Calculated properties

Calculations on hafnium substituting for lithium (site 2 of 2) in hexagonal LiO in P63/mmc (1 in every 16 substituted) with DFT-PBEsol yield a total magnetic moment per cell of 3.001 Bohr magnetons and a largest on-site spin moment of 0.344 Bohr magnetons.
With optPBE-vdW, we obtain for chlorine substituting for sulfur in SrS2 in C2/c (1 in every 16 substituted) (remark: doubtful) a total magnetic moment per cell of 0.333 Bohr magnetons and a largest on-site spin moment of 0.088 Bohr magnetons.